DFT results

NaCu₂O₂ in Pnma, No. 62; r²SCAN; phonon cut-off frequency ν_max 632 cm-1; arithmetic mean of the phonon frequencies 292 cm-1; Debye temperature from the first moment of the phonon density of states 561 K; largest phonon band gap 14 cm-1; energy of zero-point lattice vibrations 54.4 meV atom⁻¹; c_V(298 K) 0.565 J/(g K)